Simulation summary

According to DFT-PBEsol, LaAl4Si3 [R-3m] has a mass density of 3.43 g/cc and a D(E_F) of 0.42 per eV per atom.
According to DFT-r2SCAN, Mg3RuO5 [C2/m] (spin-restricted) has a mass density of 4.49 g/cc, a cohesive energy (E_coh) of 5.09 eV atom⁻¹ and a D(E_F) of 0.646 per eV per atom.
At the DFT-r2SCAN level, MgAlNbWN4 [Pmma] shows a mass density of 8.35 g/cc, an energy above the convex hull of competing phases of 37 meV atom⁻¹ and a cohesive energy (E_coh) of 6.10 eV atom⁻¹.
According to r2SCAN+rVV10, Al2SnAs2 [P3] has a mass density of 4.21 g/cc, an energy above the convex hull of competing phases of 62 meV atom⁻¹ and a cohesive energy (E_coh) of 3.84 eV atom⁻¹.
According to r2SCAN+rVV10, CoSi2Bi [P21/c] has a mass density of 7.52 g/cc, an energy above the convex hull of competing phases of 52 meV atom⁻¹, a cohesive energy (E_coh) of 4.55 eV atom⁻¹ and a D(E_F) of 0.35 per eV per atom.
According to DFT-r2SCAN, Cd2BeO3 [Pca21] has a mass density of 7.06 g/cc, an energy above the convex hull of competing phases of 40 meV atom⁻¹, a cohesive energy (E_coh) of 4.20 eV atom⁻¹ and a D(E_F) of 0.01 per eV per atom.
At the DFT-PBEsol level, tau-Ni23B6 shows a mass density of 8.60 g/cc, an energy above the convex hull of competing phases of 29 meV atom⁻¹ and a D(E_F) of 1.05 per eV per atom.
According to DFT-r2SCAN, MgScN [P4/nmm] has a mass density of 3.15 g/cc, an energy above the convex hull of competing phases of 133 meV atom⁻¹, a cohesive energy (E_coh) of 4.83 eV atom⁻¹ and a D(E_F) of 0.15 per eV per atom.
According to r2SCAN+rVV10, Zn3AlSb3 [C2/c] has a mass density of 5.49 g/cc, an energy above the convex hull of competing phases of 37 meV atom⁻¹, a cohesive energy (E_coh) of 2.52 eV atom⁻¹ and a D(E_F) of 0.00 per eV per atom.
At the rev-vdW-DF2 level, CuSnCl3 [R-3c] shows a mass density of 3.58 g/cc and an energy above the convex hull of competing phases of 51 meV atom⁻¹.
At the DFT-r2SCAN level, Mn3Si [Pm-3m] shows a mass density of 6.51 g/cc, a cohesive energy (E_coh) of 3.82 eV atom⁻¹ and a D(E_F) of 0.451 per eV per atom. In experiments on Mn3Si (low temperature form, Fm-3m), the density is 6.71 g/cm³ (pycnometry).
According to r2SCAN+rVV10, Sn3GeTe4 [R3m] has a mass density of 6.25 g/cc, an energy above the convex hull of competing phases of 19 meV atom⁻¹ and a cohesive energy (E_coh) of 3.27 eV atom⁻¹.